Simulation summary

compound & case & theory & remark & result \\
\hline
monoclinic HfO2 & Br on the O site, 3-fold Hf-coordinated O site, mean distance 2.08 Å, total magnetic moment 1 μB for q = +4 and 0 μB for q = +3 & HSE06 & it has rearranged away from the named sites; one charge is never the lowest (negative U); from an extrapolated curve; such values missed their lab check & E_rel (q = +4, from the q = +3 geometry) 0.97 eV; Huang–Rhys S of the final charge state +4 after a vertical transition at the geometry of charge state +3 33 \\
beta-N4Si3 & Os on the Si site, M_tot = 0 μ_B at q = -2, M_tot = 1 μ_B at q = -3 & DD-r2SCAN & one charge is never the lowest (negative U); the spin is unsure; such values missed their lab check & E_rel (q = -2, from the q = -3 geometry) 1.30 eV; Huang–Rhys S of the final charge state -2 after a vertical transition at the geometry of charge state -3 27; effective phonon energy ħΩ in charge state -2, along the -2/-3 configuration coordinate 42 meV; E_rel (q = -3, from the q = -2 geometry) 0.93 eV; Huang–Rhys S of the final charge state -3 after a vertical transition at the geometry of charge state -2 22; effective phonon energy ħΩ in charge state -3, along the -2/-3 configuration coordinate 35 meV \\
low quartz (O2Si) & Cu on the Si site, M_tot = 4 μ_B at q = +1, M_tot = 3 μ_B at q = 0 & r²SCAN & the same atoms are lower as another defect; one charge would lose its carrier to a band; from an extrapolated curve; such values missed their lab check & E_rel (q = +1, from the q = 0 geometry) 0.47 eV; Huang–Rhys S of the final charge state +1 after a vertical transition at the geometry of charge state 0 6.8 \\